Computed values

formula  space group  theory  density of states within about 0.2 eV of the Fermi level [states/eV per atom]
HgTa₈  I4/mmm  LDA  0.836